Simulation summary

compound; symmetry; method; remark; result
Al₂PtSrZn; I4mm; HSEsol; -; "C33 118.8 GPa; C44 42.67 GPa; Poisson's ratio from the Hill-averaged bulk and shear moduli 0.309; polycrystalline longitudinal elastic wave velocity v_l 4.195 km s⁻¹; v_t (polycrystal) 2.206 km s⁻¹; elastic Debye temperature θ_D 270.3 K"
Gd₃OTi; P4̄m2; DFT-PBEsol; doubtful; "C33 130.9 GPa; C44 49.42 GPa; ω_max(Γ) of the simulation cell 406.8 cm^-1; max. atomic spin moment m_s 6.936 Bohr magnetons; Poisson's ratio from the Hill-averaged bulk and shear moduli 0.264; polycrystalline longitudinal elastic wave velocity v_l 4.011 km s⁻¹"